Calculated properties

[r2SCAN meta-GGA] HfAuZn [#187]: ε_2^inter(0.5 eV) = 44, ε_2^inter(0.75 eV) = 32, ε_2^inter(1 eV) = 23, ε_2^inter(1.25 eV) = 19, ε_2^inter(1.5 eV) = 15, ε_2^inter(2 eV) = 18
[r2SCAN meta-GGA] MgIrPd₂B [#123]: ε_2^inter(3 eV) = 11, ε_2^inter(5 eV) = 4.6
[r2SCAN meta-GGA] Ti₂Cu [#139]: ε_2^inter(3 eV) = 11, ε_2^inter(5 eV) = 7.0
[r²SCAN+rVV10] BaCuSb2 [Cmcm]: ε_2^inter(0.5 eV) = 25, ε_2^inter(0.75 eV) = 10, ε_2^inter(1 eV) = 9.9, ε_2^inter(1.25 eV) = 10, ε_2^inter(1.5 eV) = 12, ε_2^inter(2 eV) = 11